Task: estimate the r2SCAN+rVV10 result for a Sn-on-vanadium substitution (site 2 of 3) in V5Mn6Ga (space group No. 12) (site fraction 1/10) (remark: doubtful).
Answer: mean density of states in a window of roughly ±0.4 eV centred on EF 0.450 states/eV per atom, spin polarization ratio near the Fermi energy 15.02 %, total magnetic moment per cell 15.09 μB and largest atomic spin magnetic moment 3.280 μB

Task: estimate the vdW-DF3-opt2 result for neutral interstitial Al in Ga6AlAs4Sb3 (space group No. 1) (vs. pure elements, 28 atoms/cell) (remark: doubtful: it includes the strain energy of another functional's geometry).
Answer: energy of formation 2.4 eV

Task: estimate the DFT-HSE06 result for a (110)-oriented surface of RuIr5 (space group No. 123) (7.6 Å thin film).
Answer: mean density of states in a window of roughly ±0.2 eV centred on EF 1.018 states/eV per atom

Q: What does rev-vdW-DF2 give for ordered GeSe0.5Te0.5 (space group No. 26)?
A: The average electron effective mass is 0.21 m_e.

Q: What does DFT-HSE06 give for Mn substituting for Zn (site 1 of 2) in Cd2Zn3O5 (space group R-3m) (1 in 12) (remark: doubtful: the result may have an error that comes from the set-up or the analysis)?
A: The ΔE_sub is -0.9 eV.

Q: What does DFT-r2SCAN give for a neutral Cs monovacancy (7-fold site) in Cs2Se2O5 (space group No. 1) (periodic cell with 27 atoms)?
A: The total magnetic moment per cell is 1 μB and the largest atomic spin magnetic moment is 0.144 μB.

Task: estimate the DFT-r2SCAN result for a Nb-on-Si substitution in sinoite (Si2N2O) (site fraction 1/16) (remark: doubtful: two programs disagree under PBEsol).
Answer: largest atomic spin magnetic moment 0.480 μB

Q: What does DFT-r2SCAN give for a P-on-N substitution in ZrWN (space group No. 129) (site fraction 1/8)?
A: The mean density of states in a window of roughly ±0.4 eV centred on EF is 0.781 states/eV per atom.

Task: estimate the DFT-PBEsol result for a neutral Al monovacancy (site 2 of 5) in GaAl5P3As3 (space group No. 6) (vs. pure elements, 24 atoms/cell).
Answer: energy of formation 3.9 eV

Task: estimate the DFT-r2SCAN result for Sc3AgIn2 (space group P-3m1).
Answer: enthalpy of formation -0.5 eV atom⁻¹

Task: estimate the HISS result for the (101) surface of Y5NiAu4 (space group P4/mmm) (6.9 Å film) (remark: doubtful: it includes the strain energy of another functional's geometry).
Answer: surface energy per unit area 1.2 J/m²

Task: estimate the DFT-r2SCAN result for Au5Sn (space group No. 12).
Answer: optical reflectivity at a wavelength of 589 nm 76.33 % and Im(ñ) at 193 nm 1.740

Q: What does vdW-DF-cx give for Au substituting for Pt in a sheet of PtPdTe3S (1 in 4)?
A: The mean density of states in a window of roughly ±0.4 eV centred on EF is 0.477 states/eV per atom.

Task: estimate the TM result for a S-on-Br substitution in Sr2H2BrI (space group No. 99) (site fraction 1/4).
Answer: total magnetic moment per cell 1 μB and largest atomic spin magnetic moment 0.427 μB

Task: estimate the r2SCAN+D4 result for a neutral O monovacancy (site 2 of 2) in BaZnO2 (space group No. 63) (vs. pure elements, 32 atoms/cell).
Answer: energy of formation 4.9 eV

Task: estimate the DFT-PBEsol result for a (010)-oriented surface of MnFeS3 (space group No. 11) (6.5 Å thin film) (remark: doubtful).
Answer: surface energy per unit area 0.7 J/m²

Q: What does PET-OMAD-S (machine-learned potential) give for a neutral N interstitial in Y3Sc3IrTe2 (space group P31m) (27-atom cell, from the pure elements)?
A: The energy of formation is -2.8 eV.

Q: What does DFT-r2SCAN give for P substituting for S (next to 4 Zn) in HgZn2S2Se (space group R3m) (1 in 8)?
A: The unit cell dimension a is 3.931 angstrom, the cell parameter along the c axis is 30.26 angstrom, the mean distance between the dopant and its 4 nearest neighbours is 2.297 angstrom and the ΔV_atom/V_atom is -0.221 %.

Q: What does DFT (LDA) give for neutral interstitial Al in ZrTa3Al2C2 (space group No. 156) (periodic cell with 32 atoms)?
A: The mean density of states in a window of roughly ±0.4 eV centred on EF is 0.308 states/eV per atom.

Task: estimate the DFT-PBEsol result for a neutral Se monovacancy (site 2 of 8) in ordered Mg0.5Zn0.5Se (space group No. 8) (periodic cell with 32 atoms).
Answer: theoretical maximum gap around the Fermi energy 1.397 eV and theoretical HOMO-LUMO energy gap ΔEHL 1.397 eV

Q: What does PET-MAD-S 1.6 (machine-learned potential) give for a (11-20)-oriented surface of WRuB4 (space group No. 187) (5.8 Å thin film)?
A: The surface energy per unit area is 3.5 J/m².

Task: estimate the DFT-r2SCAN result for Ir substituting for Rh in RhPt3 (space group I4/mmm) (1 in 8).
Answer: unit cell dimension a 3.905 angstrom, cell parameter along the c axis 7.821 angstrom, mean distance between the dopant and its 12 nearest neighbours 2.759 angstrom and ΔV_atom/V_atom 0.088 %

Task: estimate the DFT-PBEsol result for MnCo5Zn2 (space group No. 139) (remark: without LO-TO splitting).
Answer: ω_max(Γ) 286 1/cm

Q: What does PBEsol+DMFT give for PtNi2Te3S3 (space group R3)?
A: The largest lasting magnetic moment of any d shell in the paramagnetic regime is 0.093 μB, the highest instantaneous on-site magnetic moment of the d electrons is 1.055 μB and the quasiparticle mass enhancement factor m*/mb is 1.128.